| formula | space group | case | method | result |
|---|---|---|---|---|
| CuHg2InSe4 | No. 8 | temperature: 300 | Boltzmann equation in PET-MAD, on a structure that the potential relaxed and DFT didn't | MLIP-BTE fraction of phonon thermal conductivity arising from intermode tunneling at 300 K 15.57 %; fractional four-phonon scattering rate Γ_4/Γ_tot of heat-carrying phonons at 300 K from the Boltzmann transport equation (BTE) using an ML interatomic potential 28.4 %; thermal-conductivity-weighted median phonon mean free path at 300 K from the BTE with a machine-learning interatomic potential 6.0 nm; κ_L along a at 300 K (MLIP, BTE) 0.51 W/(m K); lattice thermal conductivity κ_b at 300 K from BTE calculations with an ML potential 0.79 W/(m K); c-axis lattice thermal conductivity at 300 K from the Boltzmann transport equation with a machine-learned potential 0.61 W/(m K) |
| Hg4ZnSe5 | R3m | - | r²SCAN+rVV10 | enthalpy of formation -0.33 eV atom⁻¹ |
| InV2Cl6 | P-31m | - | r²SCAN | mass density 3.02 g/cc; energy relative to the most stable decomposition products 41 meV per atom; energy of cohesion 3.70 eV atom⁻¹ |
| L21 YAu2In | - | - | r²SCAN | enthalpy of formation -0.78 eV atom⁻¹ |
| ZnBeO2 (102) surface | No. 122 | - | r²SCAN+rVV10 | E_vac − E_VBM 6.67 eV |
| Cu2AlBS4 | I-4 | - | a learned potential, Reuss's bound at 300 K, on a structure that the potential relaxed and DFT didn't | Reuss-averaged bulk modulus B_R at 300 K (ML potential) 98.3 GPa |
| Fe2Co2Ge | R-3m | - | r²SCAN | average volume per atom 11.6 Å³/atom |
| rock-salt SnSb | Fm-3m | - | r²SCAN | magnetic moment 0.00 Bohr magnetons per atom |
| SiS | Pnma | - | HSE06+D3 | highest Γ-point phonon frequency without LO–TO splitting (HSE06) 437 1/cm; relative contribution of the most intense peak to the total infrared intensity at the HSE06 level 32 %; IR intensity of the strongest mode (HSE06) 459 km/mol per formula unit; ΣI_IR/V (all modes, HSE06) 36.74 km/mol per Å³ |
| Sc5SbSe4 | R-3m | - | r²SCAN+rVV10 | magnetic moment 0.00 Bohr magnetons per atom |
| Ca2CuGe2 | C2/m | - | r²SCAN | average volume per atom 21.2 Å³/atom |
| chalcopyrite AgAlTe2 | - | temperature: 300, mass of: Ag, mass: 63.5 | Boltzmann equation in r²SCAN, with Ag's mass set to 63.5 | r2SCAN Boltzmann-transport lattice thermal conductivity κ_lat at 300 K, averaged over x, y and z, with the mass of one element artificially changed 2.35 W/(m K); phonon thermal conductivity κ_ph in the highest-κ direction at 300 K, from the Boltzmann equation with r2SCAN and a modified mass for one element 2.43 W/(m K); κ_lat along the lowest-conductivity axis (T = 300 K, BTE, r²SCAN, mass of one atomic species changed) 2.17 W/(m K); r2SCAN-BTE phonon thermal conductivity anisotropy factor (highest/lowest direction) at 300 K after changing the atomic mass of one element 1.12; mean phonon thermal conductivity of the isotopically pure crystal at 300 K from the Boltzmann transport equation in r2SCAN, with the mass of one element altered 2.36 W/(m K); average phonon linewidth-to-frequency ratio at 300 K from the r2SCAN Boltzmann transport equation with the mass of one element modified 2.10 % |
| TaBSe | No. 166 | - | r²SCAN | average volume per atom 15.6 Å³/atom |
| Cd2Sn2As3P | No. 5 | - | r²SCAN+rVV10 | shear modulus of elasticity 27 GPa; modulus of elasticity 70 GPa |
| MnFeB (100) surface | No. 12 | - | r²SCAN | vacuum work function 3.92 eV |
| NiIr3Si2 | No. 115 | - | r²SCAN, from the Fermi surface | direction-averaged plasma frequency 6.88 eV |